Calculated properties

| compound | space group | functional | DD-r2SCANH minimum direct gap minus fundamental gap [eV] |
|---|---|---|---|
| SrZn2O3 | Immm | DD-r2SCANH with spin-orbit coupling | 0.67 |
| K4Hf5O12 | P-3m1 | DD-r2SCANH with spin-orbit coupling | 0.00 |
| trigonal Sc2In4O9 | P-3c1, trigonal | DD-r2SCANH with spin-orbit coupling | 0.12 |
| YO(NO3) | Pcca | DD-r2SCANH with spin-orbit coupling | 0.06 |
| orthorhombic NaGe2N3 | Cmc21, orthorhombic | DD-r2SCANH with spin-orbit coupling | 0.12 |
| trigonal Ta3SeI3Br4 | P3m1, trigonal | DD-r2SCANH with spin-orbit coupling | 0.01 |
| cubic K3SbSe3 | P213, cubic | DD-r2SCANH with spin-orbit coupling | 0.00 |
| orthorhombic Li4ZrO4 | Cmcm, orthorhombic | DD-r2SCANH with spin-orbit coupling | 0.23 |
| tetragonal CdBe4Te5 | I-4m2, tetragonal | DD-r2SCANH with spin-orbit coupling | 0.00 |
| hexagonal LiTaO2 | P63/mmc, hexagonal | DD-r2SCANH with spin-orbit coupling | 0.00 |
| monoclinic RbCuPdSe5 | P21/m, monoclinic | DD-r2SCANH with spin-orbit coupling | 0.05 |
| YCuOSe | P4/nmm | DD-r2SCANH with spin-orbit coupling | 0.00 |